Simulation summary

Task: estimate the r2SCAN+rVV10 result for wurtzite AlN with Mg on 8.33% of the cation sites and Ti on 8.33% of the cation sites (stress-free, one quasi-random Al40Mg4Ti4N48 cell, lowest unconstrained path found for polarization reversal in 48 formula units) (remark: not checked against measurements).
Answer: ferroelectric switching barrier 79.3 meV per formula unit

Task: estimate the HSE06 on r2SCAN+rVV10 geometries result for polar orthorhombic (Pca21) Hf0.5Zr0.5O2 with Sc on 6.25% of the cation sites and compensating vacancies on 1.56% of the O sites ((001) film at +3% biaxial strain, one quasi-random Hf15Zr15Sc2O63 cell, uniform polarization reversal with oxygen crossing the cation planes, through Pbcm) (remark: not checked against measurements).
Answer: ferroelectric switching barrier 196.9 meV per formula unit

Task: estimate the r²SCAN result for polar orthorhombic (Pca21) ZrO₂ with Y on 3.12% of the cation sites and Ta on 3.12% of the cation sites (zero stress, one Zr₃₀YTaO₆₄ SQS supercell, best unconstrained minimum-energy path found for switching 32 f.u.) (remark: not checked against measurements).
Answer: ferroelectric switching barrier 33.4 meV per formula unit

Q: What does r2SCAN+rVV10 give for the polar Pca2₁ phase of Hf₀.₅Zr₀.₅O₂ with 6.25 cat.% Ge ((111) thin film, in-plane biaxial strain -1%, one Hf₁₅Zr₁₅Ge₂O₆₄ quasirandom supercell, homogeneous ferroelectric switching along the polar/spacer layer-exchange path) (remark: not checked against measurements)?
A: The ferroelectric switching barrier is 30.0 meV per formula unit, the energy difference between the reversed and initial states at fixed dopant positions is -0.1 meV per formula unit, the spontaneous polarisation along c, taken as half the switched charge is 46.7 μC/cm² and the spontaneous polarization along the film normal is 27.6 μC/cm².

Task: estimate the GGA-PBEsol result for polar orthorhombic (Pca21) HfO2 with Mg on 3.12% of the cation sites and compensating vacancies on 1.56% of the O sites ((111) film at +2% biaxial strain, one quasi-random Hf31MgO63 cell, uniform polarization reversal with oxygen crossing the cation planes, through Pbcm) (remark: not checked against measurements).
Answer: ferroelectric switching barrier 166.5 meV per formula unit, energy difference between the reversed and initial states at fixed dopant positions -1.9 meV per formula unit and spontaneous polarisation along c, taken as half the switched charge 69.9 μC/cm²

Q: What does r²SCAN give for wz-GaN:Zn,Mo with 6.25% Zn and 2.08% Mo as percentages of all cation sites (zero stress, one Ga₄₄Zn₃MoN₄₈ SQS supercell, best unconstrained minimum-energy path found for switching 48 f.u.) (remark: not checked against measurements)?
A: The ferroelectric switching barrier is 104.0 meV per formula unit.

Q: What does r2SCAN+rVV10 give for the polar Pca2₁ phase of HfO₂ with 12.5 cat.% Ce (zero stress, one Hf₂₈Ce₄O₆₄ SQS supercell, best unconstrained minimum-energy path found for switching 32 f.u.) (remark: not checked against measurements; its saddle is one of uniform reversal)?
A: The ferroelectric switching barrier is 57.8 meV per formula unit.

Q: What does HSE06 on r2SCAN+rVV10 geometries give for wz-GaN:Ca,Zr with 12.5% Ca and 12.5% Zr as percentages of all cation sites (σ = 0, Ga₃₆Ca₆Zr₆N₄₈ SQS (one configuration), homogeneous P reversal, wurtzite → h-BN-like → inverted wurtzite) (remark: not checked against measurements)?
A: The ferroelectric switching barrier is 283.9 meV per formula unit.

Q: What does r²SCAN give for wurtzite AlN with Lu on 16.7% of the cation sites ((0001) film at -3% biaxial strain, one quasi-random Al40Lu8N48 cell, lowest unconstrained path found for polarization reversal in 48 formula units) (remark: not checked against measurements)?
A: The ferroelectric switching barrier is 78.8 meV per formula unit.

Q: What does r2SCAN+rVV10 give for polar orthorhombic HfO₂ (space group 29) with cation-site Ca at 3.12% and compensating O vacancies on 1.56% of the O sublattice ((001) film biaxially strained by -2%, one Hf₃₁CaO₆₃ SQS, P reversal in 32 f.u., lowest path found, path unconstrained) (remark: not checked against measurements)?
A: The ferroelectric switching barrier is 30.0 meV per formula unit.

Task: estimate the HSE06 on r2SCAN+rVV10 geometries result for polar orthorhombic (Pca21) ZrO2 with Ti on 6.25% of the cation sites ((111) film at -3% biaxial strain, one quasi-random Zr30Ti2O64 cell, uniform polarization reversal with oxygen crossing the cation planes, through Pbcm) (remark: not checked against measurements).
Answer: ferroelectric switching barrier 116.9 meV per formula unit

Q: What does LDA give for wurtzite AlN with Ca on 8.33% of the cation sites and Zr on 8.33% of the cation sites (stress-free, one quasi-random Al40Ca4Zr4N48 cell, uniform polarization reversal through the layered hexagonal structure) (remark: not checked against measurements)?
A: The ferroelectric switching barrier is 149.8 meV per formula unit, the energy difference between the reversed and initial states at fixed dopant positions is 14.1 meV per formula unit and the spontaneous polarisation along c, taken as half the switched charge is 122.0 μC/cm².